{"compound": "Al13ScAs14", "space_group": "R3, No. 146", "method": "r2SCAN+rVV10", "volume [Å³/atom]": 23.1}
{"compound": "Ni2SiP", "space_group": "Pnma, No. 62", "method": "DFT (r2SCAN)", "volume [Å³/atom]": 12.3}
{"compound": "SmLiSi", "space_group": "P-62m, No. 189", "method": "vdW-DF-cx", "volume [Å³/atom]": 20.7}
{"compound": "MoCd8Hg3AsTe8Se3", "space_group": "P1, No. 1", "method": "r2SCAN+rVV10", "volume [Å³/atom]": 32.1}